First-principles data

Task: estimate the r2SCAN result for Hg7CdGa16O32 (space group #215).
Answer: formation energy -1.6 eV atom⁻¹

Q: What does r2SCAN give for LiCa2YZr2Ti2O12 (space group #77)?
A: The formation energy is -3.4 eV atom⁻¹.

Task: estimate the r2SCAN result for KLiSi4N6 (space group Cm).
Answer: formation energy -1.2 eV atom⁻¹

Q: What does r2SCAN give for Ta3MoNi2B4 (space group #25)?
A: The formation energy is -0.7 eV atom⁻¹.